We ran rev-vdW-DF2 on the reaction W(CH3)6* → W(CH3)5* + CH3* on Si-terminated tetragonal WSi2(112) precovered with 7.2 H per nm² (1.24 nm² cell) and found that its dTS(W-C), breaking bond is 2.44 angstrom, its ν_imag of the transition state (magnitude, slab frozen) is 383 cm⁻¹, its q_ads(TS), net Bader charge is -0.02 e and its ΔZPE‡ (forward) is -0.02 eV.